Computed values

monoclinic HfO2(010) between TiN(001) electrodes with 3.7 more O per nm², Ti atom (bonded to 5 N at 2.03 to 2.13 Å and 1 O at 2.14 Å; bonded to the added O; 2.2 Å into the electrode from the electrode's outer plane) at interstitial O (2.3 Å into the electrode from the electrode's outer plane) in a stack by LAK ΔSCF on r2SCAN geometries (remark: atoms' shifts narrowly missed their lab check; one small model of the interface; includes a wider rearrangement of the stack; atoms move off their sites) => Ti 2p binding energy shift with respect to the same atom without the defect 0.12 eV